Computed values

At the harmonic transition-state theory on optB88-vdW//rev-vdW-DF2 level, the reaction Al(CH3)3* → Al(CH3)2* + CH3* on Rh(211) precovered with 1.7 hfac per nm² (1.78 nm² cell, hfac: hexafluoroacetylacetonate) (remark: the same calculation in rev-vdW-DF2 missed its lab check on clean surfaces' barriers; the layer rearranges into a higher form than its reference, and a lower one may exist; an adsorbed state may be short-lived; it may split as it lands; the layer has a lower arrangement that the search missed; the search may have missed a lower arrangement of the layer; may be too fast, as any rise to the separated fragments isn't counted) shows a lg(k_fwd/s⁻¹) at 200 °C of 9.2, a lg(k_fwd/s⁻¹) at 300 °C of 9.9 and a lg(k_fwd/s⁻¹) at 400 °C of 10.4.